With mBEEF, we obtain for the RuPt₄Pd₃ (100) surface (I4/mmm) (d_slab = 9.7 Å) a work function φ of 5.4 eV.

With r²SCAN, we obtain for the (11-20) surface of HfNb2WN4 (P-6m2) (5.9 Å film) a work function φ of 3.9 eV.

With r²SCAN, we obtain for the neutral palladium vacancy (site 3 of 4) in TiMoPd₆ (Pmm2) (relative to the pure elements, supercell of 32 atoms) a defect formation enthalpy ΔH_f of 1.9 eV.

With PBEsol+DMFT, we obtain for a (001)-oriented film of Mn₄GeS₈ (~14 Å thick, indexed on the ordered crystal's axes, outermost S replaced by O) a maximum long-time d-shell magnetic moment in the paramagnetic phase of 4.332 μB and a largest instantaneous d-shell magnetic moment of 4.416 μB.

With HSE06+D3(BJ), we obtain for a free-standing 2D crystal of At₂Br (C2) (number of layers: 1) (remark: doubtful: it includes the strain energy of another functional's geometry) an E_f of -0.3 eV atom⁻¹.

Calculations on the neutral zinc vacancy (site 3 of 3) in CdZn₅O₆ (C2/m) (24-atom supercell) with HISS (remark: doubtful: the run may have ended in a false, metastable or unconverged electronic or spin state) yield a calculated widest DOS gap near the Fermi level E_F of 2.431 eV, a calculated ε(lowest unoccupied) − ε(highest occupied) of 0.000 eV and a maximum site-projected spin moment of 0.361 μB.

With MS1, we obtain for nitrogen-site oxygen (6-fold site) in LiBa₂Fe₂N₃ (C2/c) (1 out of 12) a DOS near E_F (about ±0.4 eV) of 0.269 states/eV per atom, a spin polarization ratio near the Fermi energy of 9.88 %, a total spin magnetic moment of the cell of 0.714 μB and a maximum site-projected spin moment of 2.319 μB.

With rMS-RPBEl, we obtain for the Zr₂BiO₂ (101) surface (I4/mmm) (d_slab = 3.5 Å) a DOS near E_F (about ±0.2 eV) of 0.370 states/eV per atom.

Calculations on the Mn₆Co₅Ga (010) surface (Cmmm) (d_slab = 6.0 Å) with r²SCAN yield a magnetic moment of 2.6 μ_B/atom.

With PET-OMat-S (machine-learned potential), we obtain for SrAg₂Zn (R3̄m) an elastic tensor component C44 of 12.62 GPa, a Poisson's ratio from the Hill-averaged bulk and shear moduli of 0.313, a longitudinal sound velocity v_l (polycrystalline) of 3.211 km s⁻¹, a polycrystalline transverse sound velocity of 1.675 km s⁻¹ and a Debye characteristic temperature from elastic data of 191.2 K.

Calculations on a free-standing 2D crystal of ordered W₀.₂Mo₀.₈Se₂ (Cm) (number of layers: 1) with r2SCAN+SOC yield an ionization potential (IP) of 5.4 eV.

With LDA, we obtain for D019 TiCo₃ a DOS near E_F (about ±0.2 eV) of 1.536 states/eV per atom and a maximum site-projected spin moment of 0.000 μB.

With HSE06, we obtain for the EuNiSi₂ (001) surface (Cmcm) (d_slab = 4.0 Å) (remark: not the ground state) a work function φ of 3.6 eV.

Calculations on the Cu₅Ge (100) surface (C2/m) (d_slab = 7.6 Å) with LDA (remark: doubtful) yield a DOS near E_F (about ±0.2 eV) of 0.262 states/eV per atom.

With PBEsol+SOC, we obtain for the terbium oxytelluride (101) surface (I4/mmm) (d_slab = 3.7 Å) a work function φ of 3.2 eV.

Calculations on CaMgP₂Te₃Se₃ (P1) with MACE-MPA-0+D3(BJ) (machine-learned potential) yield an E_f of -0.6 eV atom⁻¹.

With PET-OMAD-S (machine-learned potential), we obtain for ordered Hf₀.₅Zr₀.₅Si (P4/mmm) an average volume per atom of 19 Å3/atom.

With r²SCAN, we obtain for LaAuGa2Al4 (P4/mmm) a DOS near E_F (about ±0.4 eV) of 0.230 states/eV per atom.

With r2SCAN+rVV10, we obtain for the (001) surface of Mn2Fe (C2/c) (7.8 Å film) a DOS near E_F (about ±0.2 eV) of 1.018 states/eV per atom.

Calculations on hafnium-site silver (8-fold site) in Hf₅Ge₃ (P6₃/mcm) (1 out of 20) with MS1 yield a DOS near E_F (about ±0.4 eV) of 0.512 states/eV per atom.

Calculations on Ga₅PAs₃Sb (Cm) with PBEsol yield an average volume per atom of 23 Å3/atom.

Calculations on copper-site gallium (site 2 of 2) in famatinite (Cu₃SbS₄) (1 out of 12) with r²SCAN yield a lattice constant a of 5.421 angstrom, a lattice parameter c of 10.79 angstrom, an avg. dopant–NN distance (4 neighbors) of 2.314 angstrom and a change in average atomic volume of 2.381 %.

With HSE06, we obtain for molybdenum-site bismuth in A15 Mo₃Al (1 out of 24) a DOS near E_F (about ±0.4 eV) of 0.401 states/eV per atom.

Calculations on gold-site aluminum in A15 V₃Au (1 out of 8) with MS1 yield a DOS near E_F (about ±0.4 eV) of 1.154 states/eV per atom.